Calculated properties

At the DFT-PBEsol level, W at a Σ = 19 (116)[1-10] symmetric tilt GB in body-centred cubic Mo (one solute per 0.61 nm² of boundary area) (remark: the same calculation in r2SCAN missed its lab check) shows a segregation energy from a substitutional site in bulk Mo (negative if bound) (most stable site) of 0.00 eV.